Simulation summary

compound, symmetry, case, theory, remark, result, measured
Rb2AgRhCl6, P-3m1, "(10-10) surface, 12.0 Å film", r²SCAN, -, average nearest-neighbour interatomic distance 2.592 Å; film thickness (nucleus to nucleus) 9.945 Å; minimum interatomic distance 2.368 Å, -
lanthanum ruthenium antimonide (LaRu2Sb2), P4/nmm, -, r²SCAN+SOC, -, density of states within about 0.4 eV of the Fermi energy 0.601 states/eV per atom, -
cadmium tin arsenide (CdSn2As2), R-3m, "(11-20) slab, 4.0 Å thin film", PBEsol, -, vacuum work function 4.47 eV, -
KAgF5, C2/m, "(100) surface, 12.7 Å film", mBEEF, -, vacuum work function 9.17 eV, -
barium titanium oxide (BaTiO3), Pm, "neutral vacancy on the O sublattice (VO) (next to 2 Ti), 30-atom simulation cell", PBE0, "doubtful: the moment doesn't fit the electron count, so bands are partly filled on this k-mesh", theoretical maximum bandgap in the neighbourhood of the Fermi energy 2.430 eV; theoretical energy gap between occupied and unoccupied states 0.000 eV; total magnetic moment per cell 1.5 Bohr magnetons; largest atomic spin magnetic moment 0.360 Bohr magnetons, "undoped BaTiO3 (perovskite, P4mm): band gap 3.3 eV (approximate)"
Zr2SeS, Pc, -, HSE03, doubtful: it includes the strain energy of another functional's geometry, "E_mix (ref. ZrS and ZrSe, both I41md) 25.10 meV atom⁻¹", -
UPtSn, P-62m, -, PBEsol, -, theoretical band gap 0.00 eV, -
(100)-oriented Sb1 Te1 Ti1 surface, Immm, 11.1 Å thin film, HISS, -, vacuum work function 4.53 eV, -
ZrZn3, P63/mmc, "Nb substituting for Zr, 1 in 6", PBEsol, -, density of states within about 0.4 eV of the Fermi energy 0.395 states/eV per atom, -
Sc-Pt-Al compound ScPtAl, Pnma, "(001) slab, 7.5 Å thin film", PBEsol, -, density of states within about 0.2 eV of the Fermi energy 0.613 states/eV per atom, -
cobalt lead silicide (Co11Pb4Si), Pm-3m, -, PBEsol, -, bulk elastic modulus 164 GPa, -
cadmium mercury zinc telluride (Cd3HgZn2Te6), P3m1, "neutral Hg on the Te site (HgTe) (site 4 of 6), 36-atom simulation cell", PBEsol, doubtful, total magnetic moment per cell 0.215 Bohr magnetons; largest atomic spin magnetic moment 0.027 Bohr magnetons, -